Calculated properties

PBE0-D3(BJ)//ωB97X-D3(BJ) gives gaseous RhCl3 (name: rhodium trichloride) (remark: not checked against measurements; a ground state's spin is unsure) a first vertical ionization energy of 9.96 eV, an adiabatic ionization energy of 9.81 eV, an E(neutral) − E(anion) with both at the neutral equilibrium geometry of 3.04 eV and an AEA of 4.12 eV. ωB97M-V//ωB97X-D3(BJ) gives gaseous ScH (name: scandium monohydride) (remark: not checked against measurements; a ground state's spin is unsure; spin-contaminated; not a one-electron transition, so may not be a spectrum's first strong band) a first vertical ionization energy of 6.21 eV. r²SCAN-D4//ωB97X-D3(BJ) predicts that gaseous pyrrolidine (remark: this method's mean absolute error is over its lab check's limit) has a first vertical ionization energy of 8.69 eV. r²SCAN-D4//ωB97X-D3(BJ) predicts that gaseous SbH2(iPr) (name: dihydrido(isopropyl)antimony) (remark: not checked against measurements) has a first vertical ionization energy of 8.66 eV and an adiabatic ionization energy of 8.24 eV. ωB97M-V//ωB97X-D3(BJ) gives gaseous Rh(cod) (name: (1,5-cyclooctadiene)rhodium) (remark: not checked against measurements) a first vertical ionization energy of 6.00 eV and an adiabatic ionization energy of 5.95 eV. B2GP-PLYP-D3(BJ)//ωB97X-D3(BJ) gives gaseous GaCl2(PH3) (name: dichloro(phosphine)gallium) (remark: not checked against measurements) a first vertical ionization energy of 7.93 eV, an adiabatic ionization energy of 6.64 eV, an E(neutral) − E(anion) with both at the neutral equilibrium geometry of 1.61 eV, an EA_ad (anion is a loosely bound fragment complex) of 2.67 eV and a VDE (anion optimizes to a loose complex of fragments) of 3.59 eV. B2GP-PLYP-D3(BJ)//ωB97X-D3(BJ) gives gaseous CF3CH2OH (name: 2,2,2-trifluoroethanol) a first vertical ionization energy of 11.86 eV and an adiabatic ionization energy of 11.01 eV. B2GP-PLYP-D3(BJ)//ωB97X-D3(BJ) predicts that gaseous NiCl(OH) (name: chloro(hydroxo)nickel) (remark: not checked against measurements; an electronic state is unsure) has a first vertical ionization energy of 11.30 eV. ωB97M-V//ωB97X-D3(BJ) gives gaseous PtMe2(cod) (name: (1,5-cyclooctadiene)dimethylplatinum) (remark: not checked against measurements) a first vertical ionization energy of 7.82 eV and an adiabatic ionization energy of 7.60 eV. CCSD(T)//ωB97X-D3(BJ) predicts that gaseous H2O (name: water) has a first vertical ionization energy of 12.71 eV. r²SCAN-D4//ωB97X-D3(BJ) predicts that gaseous MoCp(NO) (name: (cyclopentadienyl)(nitrosyl)molybdenum) (remark: not checked against measurements; a ground state's spin is unsure) has a first vertical ionization energy of 6.61 eV, an adiabatic ionization energy of 6.40 eV, an E(neutral) − E(anion) with both at the neutral equilibrium geometry of 1.13 eV and an AEA of 1.35 eV. r²SCAN-D4//ωB97X-D3(BJ) predicts that gaseous CoMe(CO)3 (name: tricarbonyl(methyl)cobalt) (remark: not checked against measurements; the double hybrid and the other functionals disagree; a ground state's spin is unsure) has a first vertical ionization energy of 7.94 eV, an adiabatic ionization energy of 7.81 eV, an E(neutral) − E(anion) with both at the neutral equilibrium geometry of 1.05 eV and an AEA of 1.81 eV.